DFT results

With harmonic transition-state theory on r2SCAN+rVV10//rev-vdW-DF2, we obtain for the surface reaction AlH2(N(CH3)3)(ads) → AlH2(ads) + N(CH3)3(ads) on Ni(111) (remark: the same calculation in rev-vdW-DF2 missed its lab check on barriers; only an estimate, as no saddle converged; a reactant or product has no intact minimum; further bonds break past the saddle) a log₁₀ of the forward rate constant k_f (s⁻¹) at 200 °C of 1.0, a log₁₀ of the forward rate constant k_f (s⁻¹) at 300 °C of 2.9 and a log₁₀ of the forward rate constant k_f (s⁻¹) at 400 °C of 4.2. Calculations on an O atom (bonded to 3 Ga; 1.76 Å from the defect) at interstitial H (charge -1; as a hydroxyl; nearest metals Ga at 2.5 Å, In at 2.6 Å, Ga at 2.7 Å, In at 2.7 Å and In at 3.5 Å) in amorphous In-Ga-O with In:Ga = 1:2 with LAK on r2SCAN geometries (remark: such values missed their lab check; a learned potential made the glass; metals trap two of the electrons, and in HSE06 such forms are almost never as stable as charge +1; includes a lasting rearrangement of the glass) yield a ¹⁷O QCC (C_Q) of -3.74 MHz. With LDA, we obtain for Pca2₁ Hf0.5Zr0.5O2 with Gd on 12.5% and Nb on 12.5% of the cation sites (stress-free, one quasi-random Hf12Zr12Gd4Nb4O64 cell, single domain, axis 1 the long one and 3 along the polarization as counted from fluorite) (remark: not checked against measurements) a d33,f piezo coefficient of a clamped thin film (c-axis direction) of -5.69 pm/V. With PBEsol, we obtain for P42/nmc-phase HfO2 whose cation sites are 6.25% Eu and whose O sites are 1.56% vacant, the vacancies compensating the dopant (stress-free, one quasi-random Hf30Eu2O63 cell) (remark: not checked against measurements; the tetragonal cell is distorted, and is tetragonal only on average) a shortest edge length of the pseudo-cubic unit cell of 5.086 Å, a median of the three pseudocubic lattice parameters of 5.092 Å and a longest pseudocubic axis of 5.147 Å.